Computed values

crystal & symmetry & case & method & remark & result \\
\hline
BaCaCdPBi & Cmc2₁ & - & DFT-PBEsol & - & computed band-gap energy 0.17 eV \\
indium(I) selenide (In₂Se) & P3̄m1 & (0001) surface plane, 11.1 Å slab & hybrid DFT (HSE06) & doubtful: it includes the strain energy of another functional's geometry & surface energy 0.21 J/m² \\
TiWMo₂Si₈ (titanium tungsten molybdenum silicide) & P4/mmm & neutral V_Si (next to 1 Mo, 5 Si and 4 Ti), 48-atom supercell, referenced to the pure elements & DFT-PBEsol & - & E_form 2.79 eV \\
Ba₃SrNb₂O₉ (barium strontium niobium oxide) & P3̄m1 & Hf_Nb, 1 in every 4 substituted & DFT-PBEsol & - & total spin magnetic moment of the cell 0.926 μB; maximum local spin moment 0.245 μB \\